First-principles data

Task: estimate the PBEsol on HSE06 geometries result for a vacancy–Sc defect pair (V_O–Sc_Mg) in magnesium monoxide (charge 0, spin 1/2, about C2v symmetry, nucleus: Mg with 5 O at 2.10 to 2.12 Å, 4.08 Å from the atom with the most spin).
Answer: quadrupole coupling eQVzz/h of ²⁵Mg 1.50 MHz and net spin on the atom (in its Voronoi cell) -0.010 electrons